Calculated properties

| compound | symmetry | system | functional | density of states within about 0.2 eV of the Fermi level [states/eV per atom] | energy relative to the unstrained cell [meV/atom] | uniaxial stress, positive in tension [GPa] |
|---|---|---|---|---|---|---|
| Hf1 N1 Zr2 | #5 | +1% [100] uniaxial strain, lateral dimensions fixed | DFT-PBEsol | 0.595 | 1.265 | 2.341 |